First-principles data

At the GLLB-SC level, orthorhombic KTaO3 (Pnma) shows an electron effective mass of 1.37 m₀. When KTaO3 (perovskite, Pm-3m) is measured, the electron mass is 0.69 m_e.
At the r²SCAN level, tetragonal ZrSi3O8 (P-4m2) (biaxial ε∥ = +3%, (001) plane) (remark: doubtful) shows a hole effective mass mh* harmonically averaged over directions of 1.947 m₀.
At the GGA-PBEsol level, Mn2AuZn (P4/mmm) (-1% uniaxial strain along [110]) shows a V/N of 14 Å³/atom.
At the SevenNet-l3i5 (machine-learned potential) level, Mn2Pd (P-3m1) shows a lowest optical phonon frequency at Γ (imaginary shown as negative) of -36.58 cm^-1.
According to GGA-PBEsol, TaNi3 (Pmmn) (-1.2% uniaxial strain along [001]) has a maximum first-shell Ni–neighbour separation r_max of 2.638 Å and a strain averaged over the two transverse directions of 0.385 %.
At the r²SCAN level, Pd2InSb (Pmma) (+2% biaxial strain in the (010) plane) shows an average DOS within approximately ±0.2 eV of the Fermi level of 0.466 states/eV per atom.
At the PBE+D3(BJ) level, hexagonal WReSe2Te2 (P-6m2) shows a V/N of 21 Å³/atom.
At the GGA-PBEsol level, orthorhombic CoAs (Cmc2_1) shows a density ρ of 8.409 g/cm^3, a mean nearest-neighbor separation of 2.306 Å, a cell parameter a of 10.53 Å, a b-axis lattice constant of 6.063 Å, a unit-cell edge length c of 4.967 Å and a ⟨d⟩ from the Co site to its 8 NNs of 2.410 Å. In experiments on CoAs (Pnma), the density is 8.22 g/cm³ (300 K).